[r2SCAN meta-GGA] Y3HfNi8 [R3m]: density of states at the Fermi level = 0.57 per eV per atom
[r2SCAN meta-GGA] LaYSc6 [P-6m2]: shear elastic modulus = 27.8 GPa, Young's modulus (Y) = 69.6 GPa, Poisson's ratio = 0.25, ρ = 3.75 g/cm^3, B = 46.9 GPa, universal anisotropy index A^U = 0.10